r2SCAN run on Cu1 In1 Mg2 S4 (I-42m), at 600 K finished: lattice thermal conductivity within one 100 nm grain (a) = 2.6 W/(m K), lattice thermal conductivity within one 100 nm grain (b) = 2.6 W/(m K), lattice thermal conductivity within one 100 nm grain (c) = 1.7 W/(m K)
r²SCAN+U run on CuCr3(PO4)4 (Pm), at 300 K finished: lattice thermal conductivity (a) = 11 W/(m K), lattice thermal conductivity (b) = 12 W/(m K), lattice thermal conductivity (c) = 11 W/(m K)
r2SCAN run on L12 Ni3Ge finished: mean linear thermal expansion (100 K) = 7.3 ppm/K, mean linear thermal expansion (200 K) = 11.2 ppm/K, mean linear thermal expansion (300 K) = 12.3 ppm/K, mean linear thermal expansion (400 K) = 12.7 ppm/K, mean linear thermal expansion (500 K) = 12.9 ppm/K, mean linear thermal expansion (700 K) = 13.2 ppm/K
r2SCAN run on Cu3 Ti1 (Pmmn), at 300 K finished: frequency below which heat is carried (50%) = 83 cm-1, frequency below which heat is carried (90%) = 169 cm-1